r2SCAN+rVV10 run on hydroxylated monoclinic HfO2 (-111) facet with 2.3 terminal OH and 2.3 μ-OH groups per nm², O atom (bonded to Ru; one of 2 alike) of intact adsorbed RuO4, adsorbed at an areal density of 0.76/nm² finished: bonded O–Ru distance = 1.69 Å, z − z(top heavy atom of the adsorbate-free surface) = 2.3 Å
LC-ωPBE-D3(BJ)/SMD//B3LYP-D4 run on the aqueous cleavage of the Si-Cl bond of SiH2(SiH3)-Cl (a cluster model of silicon after a halogen's etch) by water, 3 further explicit waters, in pure water, associative path (remark: this method missed its lab check; no saddle was found, so a constrained structure stands in for it) finished: ΔG‡(TS1) vs. separated reactants (Si–O formation, 25 °C) = 23.9 kJ/mol
HSE06 ΔSCF on r2SCAN+rVV10 geometries run on clean AlN(10-10), C atom (in C2H5O; bonded to 2 H, O and C) of reacted EtOH (split into C2H5O (on Al) and H (on N)), adsorbed at an areal density of 1.08/nm² (remark: its lab check passed, but had no case like this; other products may be lower) finished: BE(C 1s) relative to E_vac of the surface prior to adsorption (single-line experimental calibration) = 290.88 eV
r2SCAN+rVV10 run on one Sn adatom on free-standing graphene with a ring vacancy, i.e. six atoms of one hexagon missing, landing site, 66 atoms in the sheet supercell finished: work function on the side with the atom = 4.45 eV
ωB97M-V//ωB97X-D3(BJ) run on gas-phase dissociative ionization e⁻ + GeHMe → GeH⁺ + CH3 + 2 e⁻ (remark: not checked against measurements) finished: 0 K thermochemical threshold energy = 10.37 eV
DFT (r2SCAN) run on InGaZnO4 in a low-density amorphous state at 5.53 g/cm³, Zn atom (bonded to 4 O; 2.77 Å from the defect) at interstitial H (charge -1; as H on metal; nearest metals Ga at 1.5 Å, Ga at 2.5 Å, Zn at 2.8 Å, Ga at 3.3 Å and Ga at 3.4 Å) (remark: not checked against measurements; a learned potential made the glass; usually not the lowest form at this charge; includes a lasting rearrangement of the glass; without the cell's charged background, about 0.2 eV higher per unit of positive charge; with the core hole its sign may differ) finished: ΔEB(Zn 1s, initial state) with respect to the pristine-film Zn average = -0.43 eV, Zn 1s binding energy shift without final-state effects, relative to the same atom in the absence of the defect = 0.07 eV
LC-ωPBE-D3(BJ)/SMD//B3LYP-D4 run on B–O hydrolysis assisted by NH3(aq) in borosilicate glass modeled as the B(OH)2–OSi(OH)3 cluster, microsolvated by 3 extra waters, 1 mol/L etchant, associative route (remark: this method missed its lab check) finished: Gibbs free energy of the reactant complex relative to the separated reactants at 25 °C = 9.6 kJ/mol, G(TS1) − G(separated reactants) for B–O bond formation with H transfer at 25 °C = 43.3 kJ/mol, Gibbs free energy of the intermediate (adduct) relative to the separated reactants at 25 °C = 0.9 kJ/mol, G(TS2) − G(separated reactants) for the B–O bond-breaking step at 25 °C = 40.4 kJ/mol, G_rel of the product complex (25 °C, reference: infinitely separated reactants) = 13.8 kJ/mol
rev-vdW-DF2 run on Rh(CH2CHCH2)(CO) on the mixed aluminum/rhodium-terminated RhAl (110) surface (remark: this method missed its lab check) finished: formation energy w.r.t. Rh(s) + CH4(g) + H2O(g) + H2(g) = 3.44 eV
r2SCAN+rVV10 run on amorphous SiO2, one Ar atom, at one cell's bottleneck, in a ring of 8 Si and 8 O atoms, centred 2.03 Å from the nearest atom of the undisturbed glass, closest contact Ar to O 2.62 Å (remark: not checked against measurements; a learned potential made the glass) finished: Ea for permeation (highest transition state on the easiest route through the glass vs. the free gas) = 1.17 eV, bottleneck energy of the easiest diffusion path through the glass, relative to the most stable site = 1.46 eV, zero-point vibrational energy correction to the permeation barrier height = 0.02 eV
harmonic transition-state theory on rev-vdW-DF2 run on bond-breaking step MoOF* → MoF* + O* on oxygen-precovered molybdenum (110), 6.2 O nm⁻², slab cell with a surface area of 1.12 nm² (remark: this method missed its lab check on clean surfaces' barriers; the layer rearranges into a higher form than its reference, and a lower one may exist; may be too fast, as any rise to the separated fragments isn't counted) finished: log10 k_fwd (s⁻¹) at 200 °C = 5.7, log10 k_fwd (s⁻¹) at 300 °C = 6.9, log10 k_fwd (s⁻¹) at 400 °C = 7.8
ωB97M-V/SMD//B3LYP-D4 with 12 explicit outer waters run on aqueous-phase ligand substitution step [Ru(H2O)6]²⁺ + C3H4N2 ⇄ [Ru(C3H4N2)(H2O)5]²⁺ + H2O, ligand, in any protonation state: pyrazole (remark: this method missed its lab check; the method's mean absolute error on like measurements is 1.8 log units; a structure keeps a stray imaginary mode) finished: log10 of the association constant at 25 °C = 8.9, standard reaction free energy ΔG° at 25 °C = -50.6 kJ/mol
r2SCAN on HSE06 geometries run on beta-Ga2O3, N at an interstitial site (N_i), charge 0, spin 1/2, about C1 symmetry, nucleus: Ga with 6 O at 1.90 to 2.07 Å, 2.72 Å from the atom with the most spin (remark: the isotropic part lacks core polarization; in a test radical the isotropic part was over 25% off the all-electron value) finished: A_iso(⁶⁹Ga) = 143 MHz, ⁶⁹Ga anisotropic hyperfine parameter b (A∥ = a + 2b) = 7.31 MHz
r2SCAN+rVV10 run on pseudomorphic Rh on Pd(100) finished: biaxial coherency strain relative to the film's own unstrained face-centered cubic (100) plane (positive in tension) = 2.7 %
r2SCAN+rVV10 run on gaseous boron trifluoride (BF3), B atom (bonded to 3 F), in the isolated-molecule limit finished: bonded B–F distance = 1.31 Å
DD-PBE0 run on H_i defect in amorphous In-Zn oxide, cation ratio In:Zn = 2:1, model 3 (168 atoms/cell) (remark: a learned potential made the glass; the activation energy is too high, to judge by measurements) finished: percolation threshold energy for long-range hopping above the most stable site, charge state +1 = 1.75 eV
optB88-vdW//rev-vdW-DF2 run on the reaction CH2OH* → CHOH* + H* on Rh(111) (remark: not checked against measurements) finished: reaction energy with each species adsorbed separately = -0.12 eV
DD-PBE0 run on F dopant at the O site of amorphous Ga-Zn-O with cation ratio Ga:Zn = 1:5, parent site O, CN = 4: Ga 1.82 Å, Zn 1.94 Å, Zn 2.07 Å, Zn 2.11 Å, Fermi level: CBM, references: ½F2, ½O2 (remark: a learned potential made the glass; not checked against measurements; one site in one model; the ion has left its site, so it's more like an interstitial near a neutral vacancy) finished: E^f (q = -1) = 0.12 eV
PBE0-D3(BJ) run on gas-phase reaction SiH3(OMe) → SiH3 + OMe (remark: not checked against measurements) finished: BDE at 298 K = 428.9 kJ/mol, entropy of reaction at 298 K and 1 bar = 154 J/(mol K)
RPBE on r2SCAN+rVV10 geometries run on ferroelectric orthorhombic (Pca2_1) HfO2(001) sandwiched between RuAl(110) electrodes under short-circuit conditions, 8 cation layers, mismatch taken up by straining the CsCl-type RuAl, abrupt interfaces, no domain walls, P = 0 taken at cubic fluorite (remark: the same calculation in r2SCAN+rVV10 missed its lab check; includes any change in the interface's bonding) finished: Φn(P away from electrode) − Φn(P toward electrode) = -0.43 eV
ωB97M-V/SMD//B3LYP-D4 run on the third transition state in the aqueous cleavage of the Si-O bond of Si(OH)3-OAs(OH)2 (a cluster model of arsenic-doped oxide) by water, 3 further explicit waters, in pure water, associative path; at this point: Si-O breaks and H transfer finished: Wiberg bond index of the Si–O bond to the leaving group = 0.45, central Si atomic charge (IAO) = 1.85 e, leaving-oxygen IAO charge = -0.86 e
PBEsol on r2SCAN+rVV10 geometries run on rutile TiO2 with 1 Y for Ti and 1 Ta for Ti in 8 formula units, lowest arrangement found, stress-free, space group Cm, the ideal rutile cell's axes a ≤ b (remark: this method missed its lab check) finished: ε∞,aa = 6.25, high-frequency dielectric constant along b = 6.25, ε∞ along c = 7.25
HSE06-D3(BJ) on r2SCAN+rVV10 geometries run on an antiparallel bilayer of PtSe2 on GaSe in AbbA AcB stacking, sites lettered from the bottom, anions in capitals, strained to a common lattice (remark: not checked against measurements) finished: electrostatic potential jump from the vacuum below to the vacuum above = -55.6 mV
RPBE//rev-vdW-DF2 run on TiH(NH)* dissociation into TiH* and NH* on the N/Ti-terminated TiN(100) surface finished: activation energy from the adsorbed reactant = 2.32 eV
r2SCAN ΔSCF on r2SCAN+rVV10 geometries run on bare Si0.5Ge0.5(100), with buckled dimers (p(2×2)), C atom (in C2H5; bonded to 2 H and C, and to Si of the surface) of reacted AlEt3 (split into C4H10Al (on Ge) and C2H5 (on Si)), coverage 0.82 per nm² (remark: its lab check passed, but had no case like this; one random arrangement of the alloy; other products may be lower) finished: BE(C 1s) relative to E_vac of the surface prior to adsorption (single-line experimental calibration) = 288.82 eV
ωB97M-V/SMD//B3LYP-D4 run on second transition state in the aqueous cleavage of the Ge-O bond of Ge(OH)F2-OGe(OH)3 (a cluster model of GeO2) by acid hydrolysis with H3O⁺, 3 further explicit waters, etchant at 1 mol/L, associative path; at this point: Ge-O forms finished: Wiberg bond index of the Ge–O bond to the leaving group = 0.69, central Ge atomic charge (IAO) = 1.81 e, leaving-oxygen IAO charge = -0.92 e, Ge-O Wiberg bond order (forming bond) = 0.14
scalar-relativistic r2SCAN run on Al–Cr pair (neutral atoms, isolated), lowest electronic state identified finished: highest occupied one-electron energy level at an internuclear separation of 0.15 Å = -6.66 eV, highest occupied one-electron energy level at an internuclear separation of 0.2 Å = -6.06 eV, highest occupied one-electron energy level at an internuclear separation of 0.25 Å = -6.06 eV, highest occupied one-electron energy level at an internuclear separation of 0.3 Å = -4.40 eV, highest occupied one-electron energy level at an internuclear separation of 0.35 Å = -3.64 eV, highest occupied one-electron energy level at an internuclear separation of 0.4 Å = -4.10 eV
PW6B95-D3(BJ)//ωB97X-D3(BJ) run on oxidative-addition intermediate for Mo(CO)5(g) + SiH4(g) → MoH(SiH3)(CO)5(g), 2S+1 = 1, both reactant-side and product-side bonds present (remark: not checked against measurements) finished: ΔH(298 K) relative to separated reactants = -73.9 kJ/mol
ωB97X-D3(BJ) run on TS(TaF5 + Si2H6 → Ta(SiH3)F4 + SiH3F, gas-phase silylation), on the singlet potential energy surface finished: absolute frequency of the imaginary mode = 254 cm-1, Ta–H bond length (additional bond between the reactants) = 2.14 Å, Mayer bond order of the additional Ta–H bond between the two reactants = 0.24, Ta–Si bond length (additional bond between the reactants) = 3.18 Å, Mayer bond order of the additional Ta–Si bond between the two reactants = 0.14, Hirshfeld group charge Q of the atoms originating from the first reactant = -0.16 e
r2SCAN+rVV10//rev-vdW-DF2 run on the reaction CCCCC* → CCCC* + C* on Ru(0001) (remark: the same calculation in rev-vdW-DF2 missed its lab check) finished: activation energy from the adsorbed reactant = 1.03 eV
RPBE//rev-vdW-DF2 run on rock-salt ScP (Fm-3m) (remark: not checked against measurements) finished: harmonic formation enthalpy at 298 K relative to solid Sc and black P = -1.500 eV/atom
DFT (LDA) run on polar orthorhombic (Pca21) HfO2 with Ti on 18.8% of the cation sites, σ = 0, Hf26Ti6O64 SQS (one configuration), monodomain, direction 1 = longest axis, direction 3 = +P defined from the fluorite structure (remark: not checked against measurements) finished: e31 = -2.26 C/m2, e32 = -1.86 C/m2, e15 = -0.50 C/m2, e24 = 0.87 C/m2
DFT (r2SCAN) run on GaN (P63mc, No. 186), WZ, uniaxial strain ⊥ (11-20), laterally clamped finished: in-plane normal stress in the [0001] direction at the highest stress (tensile positive, compressive negative) = 10.9 GPa, in-plane normal stress perpendicular to [0001] at maximum stress (tension positive) = 14.6 GPa, minimum Ga–N distance at maximum stress among atoms that are neighbors in the unstrained crystal = 1.97 Å, length of the longest original Ga–N bond at the stress maximum = 2.25 Å